Task: estimate the r2SCAN+rVV10 result for vacancy-compensated Na-doped wurtzite ZnO (Na on 8.33% of cation sites, vacancies on 4.17% of O sites) (stress-free, one quasi-random Zn44Na4O46 cell).
Answer: mean Z* of Zn normal to the c axis 2.03 e, mean transverse (Born) effective charge Z*T of Zn for displacement and polarization along c 2.10 e, mean Z* of Na normal to the c axis 1.07 e, mean transverse (Born) effective charge Z*T of Na for displacement and polarization along c 1.05 e, mean Z* of O normal to the c axis -2.03 e and mean transverse (Born) effective charge Z*T of O for displacement and polarization along c -2.10 e